Compound & Space group & Functional & g(EF) [per eV per atom] \\
\hline
Cu2CaSrSi2 & P-3m1 & r2SCAN meta-GGA & 0.70 \\